First-principles data

MoW3Se8, sheet, on the lattice of MoW3S8 / DFT-PBEsol / electron affinity χ: 3.67 eV
MoTe2, sheet / revPBE / electron affinity χ: 3.74 eV
Bi2P2SeS3Te2, 2D form / DFT-PBE (remark: doubtful) / electron affinity χ: 5.03 eV
cadmium bromide, 2D form / DFT-HSE06 / electron affinity χ: 3.69 eV
SnBrI, sheet, on the lattice of PbBrI / DFT-r2SCAN (remark: doubtful) / electron affinity χ: 3.82 eV
HfSSe, 2D form, uniaxial Δa/a0 = +3.2%, with a the shortest lattice vector / DFT-r2SCAN (remark: doubtful) / electron affinity χ: 4.88 eV
TiSSe, 2D form, constrained to the ZrSSe lattice / PW91 / electron affinity χ: 5.57 eV
ordered W0.5Mo0.5Se2, 2D form, biaxially strained in plane by +3% / rSCAN / electron affinity χ: 4.39 eV
lead(II) iodide, 2D form, biaxially strained in plane by +1% / TPSS / electron affinity χ: 3.94 eV
PbSnCl4, 2D form, uniaxial strain of +4% parallel to the shortest primitive vector, no Poisson relaxation / DFT-PBEsol / electron affinity χ: 4.40 eV
germanium monosulfide, 2D form / WC / electron affinity χ: 3.32 eV
platinum disulfide, 2D form, constrained to the PtSe2 lattice / HSEsol / electron affinity χ: 4.69 eV
CaH4MgO4, 2D form / HSE03 / electron affinity χ: 1.16 eV
MgSnBr6, 2D form / PBE+D3(BJ) / electron affinity χ: 5.05 eV
TlGaSSe, 2D form / DFT-r2SCAN (remark: doubtful) / electron affinity χ: 4.50 eV
TiPt2S2Se4, sheet, +1% uniaxial strain along a shortest lattice vector / SCAN (remark: doubtful) / electron affinity χ: 4.90 eV
ordered TiS1.5Se0.5, 2D form, constrained to the Hf2S3Se lattice / DFT-HSE06 / electron affinity χ: 5.20 eV
MgGeBr6, 2D form / DFT-r2SCAN / electron affinity χ: 5.44 eV
GeSb2Te4, sheet / HSE06@PBE (remark: doubtful) / electron affinity χ: 4.03 eV
germanium selenide, 2D form, constrained to the GeS lattice / DFT-PBE (remark: doubtful: it relaxed to a cell whose proportions differ from the given one's by over 8%) / electron affinity χ: 3.66 eV
SnSSe, sheet / HSE03 / electron affinity χ: 4.98 eV
As2Se3, sheet / DFT (LDA) / electron affinity χ: 4.56 eV
WMoS2Te2, 2D form, biaxially strained in plane by +1% / vdW-DF-cx / electron affinity χ: 4.07 eV
GeYSbSe4, 2D form, constrained to the GeBiSbSe4 lattice / rev-vdW-DF2 / electron affinity χ: 4.90 eV